formula; symmetry; system; functional; remark; result
hcp Pd (10-10) surface; P63/mmc; 4.7 Å film; PBEsol; -; "avg. NN distance rNN 2.654 angstrom; distance between the top and bottom atomic planes of the slab 2.317 angstrom; shortest interatomic distance d_min 2.654 angstrom"
TiMo; Pm-3m; -; LDA; -; near-Fermi-level density of states (DOS, window half-width ≈ 0.4 eV) 1.507 states/eV per atom
monoclinic Ta2MoReS8; Cm; nanosheet, 1 layer; vdW-DF; -; workfunction 5.65 eV
orthorhombic NbPS; Immm; -; PBE; doubtful: the average over energy may be far from the value at the Fermi level itself, and can even change the other way; near-Fermi-level density of states (DOS, window half-width ≈ 0.4 eV) 0.526 states/eV per atom
hexagonal W2CSi; P63/mmc; -; PBEsol; -; near-Fermi-level density of states (DOS, window half-width ≈ 0.4 eV) 0.533 states/eV per atom
tetragonal Ga4Bi3Sb; I4mm; -; PBE; -; "mass per unit volume 7.846 g/cc; avg. NN distance rNN 2.905 angstrom; lattice constant a 6.576 angstrom; lattice parameter c 10.06 angstrom; average distance between Bi and its 4 nearest neighbours 2.956 angstrom; average distance between Sb and its 4 nearest neighbours 2.875 angstrom"
tetragonal Ru2IrNi2Al5; P4mm; -; PBEsol; -; enthalpy of formation -0.71 eV/atom
tetragonal PdNiGe; P4/nmm; neutral Ni-site vacancy (V_{Ni}), 24-atom cell; PBE; -; near-Fermi-level density of states (DOS, window half-width ≈ 0.4 eV) 0.240 states/eV per atom